r²SCAN run on tetragonal ordered TiCoCuGa0.5Al0.25In0.25 [I-42m, #121] finished: density of states within about 0.4 eV of the Fermi level = 0.751 states/eV per atom, energy of mixing from Ti2Co2Cu2GaAl and Ti2Co2Cu2GaIn in the P-4m2 structure = -2.218 meV/atom
GGA-PBEsol run on hexagonal ZnV4C2S [P-6m2, #187], neutral carbon antisite on the sulfur site, 32-atom cell finished: density of states within about 0.4 eV of the Fermi level = 0.533 states/eV per atom
GGA-PBEsol run on Mn4CrO8 [C2/m], Ni substituting for Mn (site 2 of 3), 1 in 8 (remark: not the ground state) finished: density of states within about 0.4 eV of the Fermi level = 0.444 states/eV per atom, spin polarisation near the Fermi level = -9.91 %, net spin moment of the cell = 30.65 μB, largest spin moment on one atom = 3.723 μB
SOGGA run on trigonal vanadium platinum sulfide (VPt3S8) [P-3m1, #164], rhodium substitutional on platinum (site 1 of 2), 1 in 9 finished: density of states within about 0.4 eV of the Fermi level = 0.353 states/eV per atom, spin polarisation near the Fermi level = 48.14 %, net spin moment of the cell = 3.357 μB, largest spin moment on one atom = 1.204 μB
HSE06 run on BaPdZnAl [R3m] finished: density of states within about 0.4 eV of the Fermi level = 0.580 states/eV per atom
r2SCAN+SOC run on monoclinic MoTi7CN3 [Cm, #8], neutral native molybdenum interstitial, 36-atom cell finished: density of states within about 0.4 eV of the Fermi level = 0.507 states/eV per atom
GGA-PBEsol run on LaScFe2O6 [R3], neutral La vacancy, 40-atom cell (remark: doubtful: the moment doesn't fit the electron count, so bands are partly filled on this k-mesh) finished: density of states within about 0.4 eV of the Fermi level = 0.439 states/eV per atom, spin polarisation near the Fermi level = -68.65 %, net spin moment of the cell = 26.84 μB, largest spin moment on one atom = 3.418 μB
HSE06 run on CdPd8Te6 [P1], far pair finished: density of states within about 0.4 eV of the Fermi level = 0.369 states/eV per atom
TM run on tetragonal SrMg2Rh2 intermetallic [I4/mmm, #139], calcium substitutional on magnesium, 25% Ca finished: density of states within about 0.4 eV of the Fermi level = 0.614 states/eV per atom
GGA-PBEsol run on eta2-CuAl [C2/m, #12], mercury substitutional on aluminum (next to 3 Al and 8 Cu), 20% Hg finished: density of states within about 0.4 eV of the Fermi level = 0.239 states/eV per atom
HSE06 run on NaCl-type scandium monophosphide, neutral vacancy on the scandium sublattice, 32-atom cell finished: density of states within about 0.4 eV of the Fermi level = 0.180 states/eV per atom
r²SCAN run on AgCu2 [Fd-3m], Au substituting for Ag, 1 in 8 finished: density of states within about 0.4 eV of the Fermi level = 0.297 states/eV per atom
HSE06 run on monoclinic Sc4AsS2 [P21/m, #11], silicon substitutional on arsenic, 1 in 4 finished: density of states within about 0.4 eV of the Fermi level = 0.429 states/eV per atom
vdW-DF2 run on Mo3Rh5 [Amm2], Mn substituting for Mo (site 3 of 3), 1 in 12 finished: density of states within about 0.4 eV of the Fermi level = 0.858 states/eV per atom, spin polarisation near the Fermi level = 1.27 %, net spin moment of the cell = 1.819 μB, largest spin moment on one atom = 2.533 μB
LDA run on trigonal Mg3Y3Ir2Zn intermetallic [P31m, #157], neutral native zinc interstitial, 27-atom cell finished: density of states within about 0.4 eV of the Fermi level = 0.636 states/eV per atom
HSE06 run on hexagonal Au3Zn intermetallic [P-6m2, #187], cadmium substitutional on zinc, 1 in 9 (remark: doubtful) finished: density of states within about 0.4 eV of the Fermi level = 0.330 states/eV per atom
r2SCAN+D3(BJ) run on trigonal ordered Hf0.2Zr0.8Se1.4Te0.6 [P3m1, #156], bromine substitutional on selenium (site 7 of 7), 1 in 21 finished: density of states within about 0.4 eV of the Fermi level = 0.268 states/eV per atom
r²SCAN run on rhombohedral manganese nickel germanide (Mn2Ni3Ge) [R-3m, #166], neutral vacancy on the germanium sublattice, 24-atom cell finished: density of states within about 0.4 eV of the Fermi level = 0.623 states/eV per atom, spin polarisation near the Fermi level = -31.39 %, net spin moment of the cell = 37.17 μB, largest spin moment on one atom = 4.079 μB
r²SCAN run on TaW2Mo3 [P4/mmm] finished: density of states within about 0.4 eV of the Fermi level = 0.463 states/eV per atom
rev-vdW-DF2 run on hexagonal titanium(IV) telluride [P63mc, #186], bismuth substitutional on tellurium (site 1 of 2), 1 in 16 finished: density of states within about 0.4 eV of the Fermi level = 0.562 states/eV per atom
LDA run on AgNbSeS2 [Cmc21] finished: density of states within about 0.4 eV of the Fermi level = 0.142 states/eV per atom
SG4 run on tetragonal rhodium nickel silicide (RhNiSi2) [P4mm, #99], germanium substitutional on silicon (next to 4 Ni, 2 Rh and 4 Si), 1 in 16 finished: density of states within about 0.4 eV of the Fermi level = 0.392 states/eV per atom
LDA run on hexagonal zinc lead titanium nitride (ZnPbTi4N2) [P-6m2, #187], neutral vacancy on the titanium sublattice (site 1 of 2), 32-atom cell finished: density of states within about 0.4 eV of the Fermi level = 0.626 states/eV per atom
SCAN+rVV10 run on monoclinic Au5Ag5Al2 intermetallic [C2/m, #12], mercury substitutional on aluminum, 1 in 6 finished: density of states within about 0.4 eV of the Fermi level = 0.269 states/eV per atom
optB88-vdW run on Ti11Sb5 [C2], neutral N interstitial, 32-atom cell finished: density of states within about 0.4 eV of the Fermi level = 1.000 states/eV per atom
HSE06 run on tetragonal titanium aluminum nitride (TiAlN) [I-4m2, #119], chromium substitutional on titanium, 1 in 10 finished: density of states within about 0.4 eV of the Fermi level = 0.268 states/eV per atom, spin polarisation near the Fermi level = 6.83 %, net spin moment of the cell = 0.725 μB, largest spin moment on one atom = 2.804 μB
r²SCAN run on Sr2CuO3 [Immm], Bi substituting for Sr, 1 in 10 finished: density of states within about 0.4 eV of the Fermi level = 0.179 states/eV per atom
LDA run on rhombohedral Hf2RuAl3 intermetallic [R-3m, #166], neutral carbon at an interstitial site, 24-atom cell finished: density of states within about 0.4 eV of the Fermi level = 0.680 states/eV per atom
TASK run on tetragonal Sc2Ag3 intermetallic [I4/mmm, #139], cadmium substitutional on silver (next to 9 Ag and 5 Sc), 1 in 15 finished: density of states within about 0.4 eV of the Fermi level = 0.542 states/eV per atom
HSE06 run on tetragonal BaSr2Zn intermetallic [P4mm, #99] finished: density of states within about 0.4 eV of the Fermi level = 0.879 states/eV per atom
r²SCAN run on cubic NiAlSn intermetallic [F-43m, #216], neutral vacancy on the nickel sublattice, 24-atom cell finished: density of states within about 0.4 eV of the Fermi level = 0.329 states/eV per atom
GGA-PBEsol run on cubic scandium iridium germanide (Sc4Ir7Ge6) [Im-3m, #229], silver substitutional on iridium (6-fold site), 7.14% Ag finished: density of states within about 0.4 eV of the Fermi level = 0.404 states/eV per atom